Simulation summary

## Ca4Zn2Cd2AsP3 [Pm]
GGA-PBEsol results
excess enthalpy over a mechanical mixture of P2/m Ca$_{2}$ZnCdP$_{2}$ and P2/m Ca$_{2}$ZnCdAs$_{2}$: 0.444 meV atom⁻¹

## AsCa$_{2}$CdPZn [Pm]
r2SCAN0 results
remark: doubtful: it includes the strain energy of another functional's geometry
excess enthalpy over a mechanical mixture of P2/m Ca$_{2}$ZnCdP$_{2}$ and P2/m Ca$_{2}$ZnCdAs$_{2}$: 3.015 meV atom⁻¹